HSE06 hybrid DFT gives the Al_C defect in 4H-SiC (4H, Al displaced from the h C lattice site, +3 charge state, 2 unpaired electrons, looks like an interstitial adjacent to a vacancy) (remark: its small supercell probably lowers the symmetry; from a small supercell, whose images affect the defect strongly) an on-site force constant of Al (softest direction) of 13.1 eV/Å², an on-site force constant of Al (intermediate direction) of 22.0 eV/Å² and an on-site force constant of Al (stiffest direction) of 22.2 eV/Å².